crystal, system, functional, mean in-plane Born effective charge of Ga (plane normal to c) [e], mean Born effective charge of gallium parallel to the c axis [e], mean in-plane Born effective charge of Be (plane normal to c) [e], mean Born effective charge of beryllium parallel to the c axis [e], mean in-plane Born effective charge of Si (plane normal to c) [e], mean Born effective charge of silicon parallel to the c axis [e]
wurtzite GaN with Be on 4.17% of the cation sites and Si on 4.17% of the cation sites, "stress-free, one quasi-random Ga44Be2Si2N48 cell", r2SCAN+rVV10, 2.63, 2.76, 1.85, 1.97, 3.11, 3.20